## Na2Mg2PSb (space group P4mm)
M06 results
computed Eg: 2.53 eV